First-principles data

[r2SCAN+rVV10] Hg3BeS4 (No. 121): modulus of rigidity (G) = 21 GPa, elastic modulus (E) = 57 GPa
[r²SCAN] LiSrGaN2 (C2/m): modulus of rigidity (G) = 65 GPa, elastic modulus (E) = 158 GPa
[r²SCAN] Co4SnS8 (No. 216): modulus of rigidity (G) = 40 GPa, elastic modulus (E) = 104 GPa
[r²SCAN] LaRh2P2 (No. 129): modulus of rigidity (G) = 73 GPa, elastic modulus (E) = 190 GPa